Calculated properties

HSE12s run on ZnSb2 (P43212) finished: computed Eg^dir = 1.382 eV